DFT results

1. rhombohedral ordered Li4Sn0.5Si0.5 (R-3m): the RPA on formation and cohesion (on PBEsol's orbitals) RPA cohesive energy 2.21 eV per atom